First-principles data

harmonic transition-state theory on RPBE//rev-vdW-DF2 run on reaction (CH3)2NNH2* → N(CH3)2* + NH2* on Mo(110) precovered with 4.5 N(CH3)2 per nm², periodic surface cell of 1.12 square nanometres (remark: the layer rearranges into a higher form than its reference, and a lower one may exist; only an estimate, as no saddle converged; may be too fast, as any rise to the separated fragments isn't counted; the reactant is unbound in this method, so this means little) finished: log10 k_fwd (s⁻¹) at 200 °C = 9.5, log10 k_fwd (s⁻¹) at 300 °C = 10.3, log10 k_fwd (s⁻¹) at 400 °C = 10.9